MgAuO2 [Cmmm], holes
functional: r²SCAN + SOC
remark: The undoped crystal's own electrons and holes change the coefficient by 10 μV/K or more up to 10²⁰ per cm³ at 300 K, up to 10²⁰ at 600 K and up to 10²¹ at 900 K, and the second set's often at heavier doping and lower temperature too. Those values, of which some even have their sign reversed, hang on the overlap, and on giving electrons and holes the same relaxation time. r2SCAN can close a real gap. HSE06 gives these bands a gap of 0.37 eV
maximum PF/τ at 300 K: 2.2 ×10¹⁰ W/(m K² s)
maximum PF/τ at 600 K: 9.4 ×10¹⁰ W/(m K² s)
maximum PF/τ at 900 K: 19 ×10¹⁰ W/(m K² s)

cesium iodate [R3m], n-type carriers
functional: r²SCAN + SOC
peak thermoelectric power factor per relaxation time at 300 K for a thermopower magnitude of 100 μV/K or more: 3.2 ×10¹⁰ W/(m K² s)
peak thermoelectric power factor per relaxation time at 600 K for a thermopower magnitude of 100 μV/K or more: 9.7 ×10¹⁰ W/(m K² s)
peak thermoelectric power factor per relaxation time at 900 K for a thermopower magnitude of 100 μV/K or more: 27 ×10¹⁰ W/(m K² s)

CaAgSb [Pnma], electrons
functional: r²SCAN + SOC
remark: The undoped crystal's own electrons and holes change the coefficient by 10 μV/K or more up to 10¹⁹ per cm³ at 300 K, up to 10¹⁹ at 600 K and up to 10²⁰ at 900 K, and the second set's often at heavier doping and lower temperature too. Those values, of which some even have their sign reversed, hang on the gap, and on giving electrons and holes the same relaxation time. r2SCAN usually makes a gap too narrow. HSE06 gives these bands a gap of 0.33 eV
peak thermoelectric power factor per relaxation time at 600 K for a thermopower magnitude of 100 μV/K or more: 27 ×10¹⁰ W/(m K² s)

sodium hexafluorogallate [P21/c], n-type carriers
functional: HSE06 + SOC
maximum PF/τ at 300 K: 3.2 ×10¹⁰ W/(m K² s)
maximum PF/τ at 600 K: 8.8 ×10¹⁰ W/(m K² s)
maximum PF/τ at 900 K: 16 ×10¹⁰ W/(m K² s)

vacancy-ordered double perovskite Cs2PdI6, n-type carriers
functional: HSE06 + SOC
maximum PF/τ at 300 K: 6.8 ×10¹⁰ W/(m K² s)
maximum PF/τ at 600 K: 18 ×10¹⁰ W/(m K² s)
maximum PF/τ at 900 K: 28 ×10¹⁰ W/(m K² s)

SrCaZnN2 [I4mm], free holes
functional: r²SCAN + SOC
remark: The undoped crystal's own electrons and holes change the coefficient by 10 μV/K or more up to 10¹⁸ per cm³ at 900 K, and the second set's often at heavier doping and lower temperature too. Those values hang on the gap, and on giving electrons and holes the same relaxation time. r2SCAN usually makes a gap too narrow. HSE06 gives these bands a gap of 1.68 eV
maximum PF/τ at 300 K: 15 ×10¹⁰ W/(m K² s)
maximum PF/τ at 600 K: 34 ×10¹⁰ W/(m K² s)
maximum PF/τ at 900 K: 49 ×10¹⁰ W/(m K² s)

Mg2Sn2As3P [C2], n-type carriers
functional: HSE06 + SOC
maximum PF/τ at 300 K: 2.1 ×10¹⁰ W/(m K² s)
maximum PF/τ at 600 K: 17 ×10¹⁰ W/(m K² s)
maximum PF/τ at 900 K: 47 ×10¹⁰ W/(m K² s)

SrAl2H2 [P-3m1], n-type carriers
functional: r²SCAN + SOC
remark: The undoped crystal's own electrons and holes change the coefficient by 10 μV/K or more up to 10²⁰ per cm³ at 300 K, up to 10²⁰ at 600 K and up to 10²¹ at 900 K, and the second set's often at heavier doping and lower temperature too. Those values hang on the overlap, and on giving electrons and holes the same relaxation time. r2SCAN can close a real gap. HSE06 gives these bands no gap
maximum PF/τ at 300 K: 3.9 ×10¹⁰ W/(m K² s)
maximum PF/τ at 600 K: 15 ×10¹⁰ W/(m K² s)
maximum PF/τ at 900 K: 31 ×10¹⁰ W/(m K² s)

La2YSbO7 [Imma], free holes
functional: HSE06 + SOC
maximum PF/τ at 300 K: 6.3 ×10¹⁰ W/(m K² s)
maximum PF/τ at 600 K: 12 ×10¹⁰ W/(m K² s)
maximum PF/τ at 900 K: 15 ×10¹⁰ W/(m K² s)

HgGa4P4Se [R3m], electrons
functional: r²SCAN + SOC
maximum PF/τ at 300 K: 16 ×10¹⁰ W/(m K² s)
maximum PF/τ at 600 K: 52 ×10¹⁰ W/(m K² s)
maximum PF/τ at 900 K: 94 ×10¹⁰ W/(m K² s)

AgZnGaS3 [Cm], electrons
functional: r²SCAN + SOC
peak thermoelectric power factor per relaxation time at 900 K for a thermopower magnitude of 100 μV/K or more: 8.8 ×10¹⁰ W/(m K² s)

K2Al2O3F2 [C2/m], holes
functional: HSE06 + SOC
maximum PF/τ at 300 K: 10 ×10¹⁰ W/(m K² s)
maximum PF/τ at 600 K: 16 ×10¹⁰ W/(m K² s)
maximum PF/τ at 900 K: 17 ×10¹⁰ W/(m K² s)

La3Mg2Sb3O14 [R-3m], free holes
functional: r²SCAN + SOC
maximum PF/τ at 300 K: 15 ×10¹⁰ W/(m K² s)
maximum PF/τ at 600 K: 22 ×10¹⁰ W/(m K² s)
maximum PF/τ at 900 K: 22 ×10¹⁰ W/(m K² s)

ScCoC2 [P4/nmm], n-type carriers
functional: r²SCAN + SOC
remark: The undoped crystal's own electrons and holes change the coefficient by 10 μV/K or more up to 10²¹ per cm³ at 300 K, up to 10²¹ at 600 K and up to 10²¹ at 900 K, and the second set's often at heavier doping and lower temperature too. Those values hang on the overlap, and on giving electrons and holes the same relaxation time. r2SCAN can close a real gap
maximum PF/τ at 300 K: 1.3 ×10¹⁰ W/(m K² s)
maximum PF/τ at 600 K: 4.2 ×10¹⁰ W/(m K² s)
maximum PF/τ at 900 K: 6.8 ×10¹⁰ W/(m K² s)

cubic barium fluoride, n-type carriers
functional: HSE06 + SOC
peak thermoelectric power factor per relaxation time at 300 K for a thermopower magnitude of 100 μV/K or more: 2.9 ×10¹⁰ W/(m K² s)
peak thermoelectric power factor per relaxation time at 600 K for a thermopower magnitude of 100 μV/K or more: 8.3 ×10¹⁰ W/(m K² s)

ordered Sr0.8Ca0.2O [I4/m], n-type carriers
functional: r²SCAN + SOC
maximum PF/τ at 300 K: 11 ×10¹⁰ W/(m K² s)
maximum PF/τ at 600 K: 30 ×10¹⁰ W/(m K² s)
maximum PF/τ at 900 K: 51 ×10¹⁰ W/(m K² s)